Calculated properties

DFT-LDA run on Ag3BaSb2 (C2/m), (100) facet, 7.9 Å film finished: density of states within about 0.2 eV of the Fermi level = 0.212 states/eV per atom
DFT-LDA run on AgAlZr (P-6m2) finished: density of states within about 0.2 eV of the Fermi level = 0.709 states/eV per atom, mean Fermi velocity = 3.529 10⁵ m/s
DFT (PBEsol) run on CuIr8 (I4/mmm) finished: density of states within about 0.2 eV of the Fermi level = 1.108 states/eV per atom, shear modulus (Hill average) = 185.3 GPa, Young's modulus (Hill average) = 472.8 GPa, elastic constant C11 = 612.1 GPa, elastic constant C12 = 196.4 GPa, elastic constant C13 = 243.7 GPa
r2SCAN+rVV10 run on PdTi (P4/mmm), (110) facet, 21.7 Å film finished: density of states within about 0.2 eV of the Fermi level = 1.245 states/eV per atom
BEEF-vdW run on PtRh3 (I4/mmm) finished: density of states within about 0.2 eV of the Fermi level = 1.551 states/eV per atom, mean Fermi velocity = 4.078 10⁵ m/s
HSE06 hybrid DFT run on CoCu2 (P-6m2), (11-20) facet, 7.4 Å film finished: density of states within about 0.2 eV of the Fermi level = 0.282 states/eV per atom, largest spin moment on one atom = 2.165 μB
DFT (PBEsol) run on BaBiCu (P-6m2), (11-20) facet, 11.6 Å film finished: density of states within about 0.2 eV of the Fermi level = 0.166 states/eV per atom
DFT (PBEsol) run on InSn (P-6m2), (11-20) facet, 9.7 Å film (remark: doubtful) finished: density of states within about 0.2 eV of the Fermi level = 0.603 states/eV per atom
rVV10 run on Se8TaZr3 (R-3m), ultrathin sheet, 1 layer finished: density of states within about 0.2 eV of the Fermi level = 0.381 states/eV per atom
r2SCAN+SOC run on Pd3Te2 (Ibam), (010) facet, 21.9 Å film finished: density of states within about 0.2 eV of the Fermi level = 0.603 states/eV per atom
r2SCAN+rVV10 run on MnPt3Cu (Cmcm), (001) surface, 5.8 Å film (remark: not the ground state) finished: density of states within about 0.2 eV of the Fermi level = 0.734 states/eV per atom, spin polarisation near the Fermi level = 10.52 %, largest spin moment on one atom = 4.356 μB
HSE06 hybrid DFT run on Sc6AgTe2 (P-62m), (10-10) surface, 13.5 Å film finished: density of states within about 0.2 eV of the Fermi level = 0.813 states/eV per atom
DFT-LDA run on HfPtRuSi2 (I-4m2), (100) facet, 5.9 Å film finished: density of states within about 0.2 eV of the Fermi level = 0.734 states/eV per atom
DFT (PBEsol) run on AlCo3Sc2, film with its surfaces parallel to the (10-10) planes, about 9 Å thick (on the ordered crystal's own axes), with Fe for the outermost Co finished: density of states within about 0.2 eV of the Fermi level = 0.965 states/eV per atom, spin polarisation near the Fermi level = -8.01 %, largest spin moment on one atom = 2.365 μB
DFT-LDA run on Au2Ni (C2/m), (001) facet, 20.1 Å film finished: density of states within about 0.2 eV of the Fermi level = 0.906 states/eV per atom, spin polarisation near the Fermi level = -37.43 %, largest spin moment on one atom = 0.286 μB
r2SCAN meta-GGA run on NiCu3Al (R3m), (11-20) surface, 9.1 Å film finished: density of states within about 0.2 eV of the Fermi level = 0.451 states/eV per atom, largest spin moment on one atom = 0.770 μB
r2SCAN meta-GGA run on Al3Cu4W, film with its surfaces parallel to the (110) planes, about 8 Å thick, with Ir for the outermost Al finished: density of states within about 0.2 eV of the Fermi level = 0.525 states/eV per atom
HSE06 hybrid DFT run on EuMg2, film with its surfaces parallel to the (10-10) planes, about 11 Å thick, with Ca for the outermost Eu finished: density of states within about 0.2 eV of the Fermi level = 0.654 states/eV per atom, spin polarisation near the Fermi level = 6.51 %, largest spin moment on one atom = 7.146 μB
HSE06 hybrid DFT run on PtAu3 (P-6m2), (11-20) surface, 8.4 Å film (remark: doubtful) finished: density of states within about 0.2 eV of the Fermi level = 0.294 states/eV per atom
LDA+SOC run on CoIr4, film with its surfaces parallel to the (0001) planes, about 11 Å thick ({111} on the underlying cubic axes), with Ru for the outermost Ir finished: density of states within about 0.2 eV of the Fermi level = 1.419 states/eV per atom, largest spin moment on one atom = 1.201 μB, largest orbital moment on one atom, in size = 0.075 μB
HSE12s run on Co2GaGe (Fm-3m), (110) facet, 6.1 Å film finished: density of states within about 0.2 eV of the Fermi level = 0.267 states/eV per atom, spin polarisation near the Fermi level = 0.72 %, largest spin moment on one atom = 1.912 μB
r2SCAN meta-GGA run on Ir2Rh3 (P21/m) finished: density of states within about 0.2 eV of the Fermi level = 1.093 states/eV per atom
r2SCAN meta-GGA run on Au2Ga2Y (P4/nmm), (100) facet, 4.3 Å film (remark: doubtful: the cells may differ in a second way, such as a distortion that only some of them made, so their differences needn't come from the stated change) finished: density of states within about 0.2 eV of the Fermi level = 0.700 states/eV per atom
HSE06 hybrid DFT run on WCo3Al2 (P4/mmm), (101) surface, 5.3 Å film finished: density of states within about 0.2 eV of the Fermi level = 0.288 states/eV per atom
DFT (PBEsol) run on In2Pd3Sb (Cmcm), (110) facet, 12.2 Å film finished: density of states within about 0.2 eV of the Fermi level = 0.480 states/eV per atom
SOGGA run on YbPtSb (F-43m), (110) surface, 11.5 Å film finished: density of states within about 0.2 eV of the Fermi level = 0.584 states/eV per atom
HSE06 hybrid DFT run on Pd3V2 (I4/mmm), (110) facet, 3.8 Å film finished: density of states within about 0.2 eV of the Fermi level = 0.701 states/eV per atom
DFT (PBEsol) run on Ga2IrTi5 (I4/mmm), (100) facet, 6.8 Å film finished: density of states within about 0.2 eV of the Fermi level = 1.428 states/eV per atom
DFT-LDA run on RuSc2Sn (P4/mmm), (110) facet, 6.8 Å film (remark: doubtful) finished: density of states within about 0.2 eV of the Fermi level = 0.792 states/eV per atom
WC run on AlPd2Sc4 (R-3m), (0001) facet, 22.0 Å film finished: density of states within about 0.2 eV of the Fermi level = 0.764 states/eV per atom
DFT (PBEsol) run on AgAl, film with its surfaces parallel to the (100) planes, about 9 Å thick ({110} on the underlying cubic axes), with Sn for the outermost Al (remark: doubtful) finished: density of states within about 0.2 eV of the Fermi level = 0.324 states/eV per atom
HSE06 hybrid DFT run on Rh4Sc5Sn (P4/mmm), (110) facet, 4.4 Å film (remark: doubtful) finished: density of states within about 0.2 eV of the Fermi level = 0.484 states/eV per atom